Calculated properties

HgGaAlSeTe3 in P1 / r2SCAN meta-GGA / lowest zone-center optical phonon frequency (negative if imaginary): 38.55 cm-1